Calculated properties

Crystal	Case	Method	Remark	ΔE_B(Nb 3d5/2) relative to Nb bound to 5 Cl in NbCl5(g) [eV]	Final-state contribution to the Nb 3d5/2 core-level shift relative to Nb bonded to 5 Cl in gas-phase NbCl5 [eV]
clean α-Al2O3(0001)	Nb atom (bonded to 5 Cl, and to 3 O of the surface) of intact adsorbed NbCl5, θ = 0.73 nm⁻²	r²SCAN ΔSCF on r²SCAN+rVV10 geometries	not checked against measurements; at best metastable, as a reacted form is lower; less sure, as electrons probably drifted into a level that the hole pulls down; less sure for a transition metal in a compound	-1.60	-1.58